| Crystal | Symmetry | measured | Theory | Remark | Magnetic moment [μB per atom] |
|---|---|---|---|---|---|
| GaPdU | P-62m | - | PBE | - | 0.8 |
| CdHgSrF6 | P-6 | - | r2SCAN+rVV10 | - | 0.0 |
| HfCoBi2O6 | P21/c | - | r2SCAN | - | 0.0 |
| K2HfO3 | Immm | - | r2SCAN | - | 0.0 |
| MgLa2Sb2 | P4/mbm | - | r2SCAN | - | 0.0 |
| Cs3MgBr4Cl | I4/mcm | - | r2SCAN | - | 0.0 |
| LiMg2AlO4 | Fmmm | - | r2SCAN | - | 0.0 |
| SnHgSr2 | Fm-3m | - | HSE06 | - | 0.0 |
| orthorhombic MnYO3 | - | MnYO3 (hexagonal, P63cm): saturation moment per atom = 0.04 μB (in a saturating field, average per Mn over oxygen-deficient strained film on Al2O3 with coexisting ferromagnetic and antiferromagnetic regions, SQUID magnetometry) | PBE+U | - | 0.8 |
| BeMgF4 | P6222 | - | r2SCAN | - | 0.0 |
| Cu3CsSi4O12 | C2/m | - | r2SCAN | the magnetic order is undecided | 0.2 |
| MgBa2Sb2 | Ibam | - | r2SCAN+rVV10 | - | 0.0 |
| sulvanite Cu3NbTe4 | P-43m | - | HSEsol | - | 0.0 |
| W3BeN6 | Pm | - | r2SCAN | - | 0.0 |
| Mn2CO6Se | R3 | - | r2SCAN+U | - | 0.0 |
| EuPS3 | P21/c | - | PBE | - | 1.4 |